{"formula": "LuAg2In", "sg": "Fm-3m", "case": "on the lattice of ScAg2In", "xc": "DFT-r2SCAN", "mean distance to the nearest neighbour [Å]": 2.918, "mean distance from the Lu site to its 8 nearest neighbours [Å]": 2.918}
{"formula": "MgZrIrIn", "sg": "F4̄3m, cubic", "case": "(001)-plane biaxial strain: +3%, cell clamped out of plane", "xc": "DFT-r2SCAN", "mean distance to the nearest neighbour [Å]": 2.914, "shortest distance from Ir to its first shell of neighbours [Å]": 2.914, "longest distance from Ir to its first shell of neighbours [Å]": 2.914}
{"formula": "TiGaAl2", "sg": "I4/mmm", "case": "on the lattice of ZrGaAl2", "xc": "DFT-r2SCAN", "mean distance to the nearest neighbour [Å]": 2.766, "mean distance from the Ti site to its 12 nearest neighbours [Å]": 2.925}
{"formula": "Sc₃ZnC", "sg": "P6₃/m, hexagonal", "case": "same cell size and shape as Sc₃ZnO", "xc": "DFT-r2SCAN", "mean distance to the nearest neighbour [Å]": 2.317, "mean distance from the C site to its 6 nearest neighbours [Å]": 2.204}
{"formula": "Ac2SeSBr2", "sg": "P-4m2", "case": "+1.5% biaxial strain in the (001) plane, other dimensions held", "xc": "DFT-r2SCAN", "mean distance to the nearest neighbour [Å]": 3.173, "shortest distance from Br to its first shell of neighbours [Å]": 3.416, "longest distance from Br to its first shell of neighbours [Å]": 3.730}
{"formula": "RbKAu₂Se₂", "sg": "P3̄m1, trigonal", "case": "same cell size and shape as RbKAg₂Se₂", "xc": "DFT-r2SCAN", "mean distance to the nearest neighbour [Å]": 2.933, "mean distance from the Au site to its 3 nearest neighbours [Å]": 2.627}
{"formula": "RbMgAuSe₂", "sg": "Cmme, orthorhombic", "case": "same cell size and shape as RbMgAuTe₂", "xc": "DFT-r2SCAN", "mean distance to the nearest neighbour [Å]": 2.776, "mean distance from the Se site to its 3 nearest neighbours [Å]": 2.585}
{"formula": "CuPd₂In", "sg": "Fm3̄m, cubic", "case": "same cell size and shape as HfPd₂In", "xc": "DFT-r2SCAN", "mean distance to the nearest neighbour [Å]": 2.834, "mean distance from the Cu site to its 8 nearest neighbours [Å]": 2.834}